Simulation summary

ordered MgZr0.5Ti0.5 in No. 99 | r2SCAN | Re εr at 633 nm wavelength -5.0 | imaginary part of the relative permittivity at 633 nm 28
tantalum nickel silicide Ta4NiSi in No. 97 | r2SCAN | Re εr at 633 nm wavelength 2.6 | imaginary part of the relative permittivity at 633 nm 19
lanthanum platinum silicide La2Pt6Si in No. 164 | r2SCAN | Re εr at 633 nm wavelength 5.6 | imaginary part of the relative permittivity at 633 nm 25
CoRuIr2 in I4/mmm | r2SCAN | Re εr at 633 nm wavelength -12 | imaginary part of the relative permittivity at 633 nm 47
holmium nickel boride HoNi2B2 in No. 15 | r2SCAN | Re εr at 633 nm wavelength -0.92 | imaginary part of the relative permittivity at 633 nm 15
ScAu in Pm-3m | r2SCAN | Re εr at 633 nm wavelength -3.0 | imaginary part of the relative permittivity at 633 nm 5.6
CaAg3Al intermetallic in No. 194 | r2SCAN | Re εr at 633 nm wavelength -14 | imaginary part of the relative permittivity at 633 nm 12
ZrTiCS in No. 187 | r2SCAN | Re εr at 633 nm wavelength 1.2 | imaginary part of the relative permittivity at 633 nm 12
CsCdBi intermetallic in No. 129 | r2SCAN+rVV10 | Re εr at 633 nm wavelength 16 | imaginary part of the relative permittivity at 633 nm 7.7
Fe in P63/mmc | r2SCAN | Re εr at 633 nm wavelength -3.5 | imaginary part of the relative permittivity at 633 nm 17
Ti2NiPtCu2Al2 in No. 115 | r2SCAN | Re εr at 633 nm wavelength 4.2 | imaginary part of the relative permittivity at 633 nm 18
BaCuGa3 intermetallic in No. 63 | r2SCAN | Re εr at 633 nm wavelength -6.7 | imaginary part of the relative permittivity at 633 nm 15
Sn5TeSe5 in No. 12 | r2SCAN+rVV10 | Re εr at 633 nm wavelength 19 | imaginary part of the relative permittivity at 633 nm 24
niobium platinum selenide NbPt2Se3 in No. 11 | r2SCAN+rVV10 | Re εr at 633 nm wavelength 11 | imaginary part of the relative permittivity at 633 nm 12
calcium nitride Ca8N in No. 225 | r2SCAN | Re εr at 633 nm wavelength -6.4 | imaginary part of the relative permittivity at 633 nm 4.8
sodium palladium platinum hydride Na4PdPtH4 in No. 123 | r2SCAN | Re εr at 633 nm wavelength -5.0 | imaginary part of the relative permittivity at 633 nm 8.9
Sc3Ag2Ga3 intermetallic in No. 63 | r2SCAN | Re εr at 633 nm wavelength -2.1 | imaginary part of the relative permittivity at 633 nm 14
SrPd6Cu6 intermetallic in No. 71 | r2SCAN | Re εr at 633 nm wavelength -4.9 | imaginary part of the relative permittivity at 633 nm 18
Mg3TiNi2 in Fd-3m | r2SCAN | Re εr at 633 nm wavelength 3.0 | imaginary part of the relative permittivity at 633 nm 27
La4SbAs2S in Imma | r2SCAN+rVV10 | Re εr at 633 nm wavelength 9.0 | imaginary part of the relative permittivity at 633 nm 6.9
SrMg2In2 intermetallic in No. 139 | r2SCAN | Re εr at 633 nm wavelength -12 | imaginary part of the relative permittivity at 633 nm 20
cobalt manganese germanide Co2MnGe in No. 123 | r2SCAN | Re εr at 633 nm wavelength 9.5 | imaginary part of the relative permittivity at 633 nm 19
Mg4PdAg2 intermetallic in No. 166 | r2SCAN | Re εr at 633 nm wavelength -17 | imaginary part of the relative permittivity at 633 nm 8.3
Sc2CuIn8 in P4/mmm | r2SCAN | Re εr at 633 nm wavelength -13 | imaginary part of the relative permittivity at 633 nm 29
FrIrO3 in P63/mmc | r2SCAN | Re εr at 633 nm wavelength 3.8 | imaginary part of the relative permittivity at 633 nm 0.26
Cu2RhSn intermetallic in No. 123 | r2SCAN | Re εr at 633 nm wavelength -3.1 | imaginary part of the relative permittivity at 633 nm 14
Zr2MoGa intermetallic in No. 123 | r2SCAN | Re εr at 633 nm wavelength 11 | imaginary part of the relative permittivity at 633 nm 21
platinum gallium silicide Pt12Ga3Si in No. 123 | r2SCAN | Re εr at 633 nm wavelength 20 | imaginary part of the relative permittivity at 633 nm 46
AcIrBeN in P4/nmm | r2SCAN | Re εr at 633 nm wavelength 1.1 | imaginary part of the relative permittivity at 633 nm 9.6
Ag5Au intermetallic in No. 123 | r2SCAN | Re εr at 633 nm wavelength -17 | imaginary part of the relative permittivity at 633 nm 1.5
strontium nickel palladium arsenide SrNiPdAs2 in No. 139 | r2SCAN | Re εr at 633 nm wavelength -2.7 | imaginary part of the relative permittivity at 633 nm 14
YGa3Al2 intermetallic in No. 15 | r2SCAN | Re εr at 633 nm wavelength -11 | imaginary part of the relative permittivity at 633 nm 37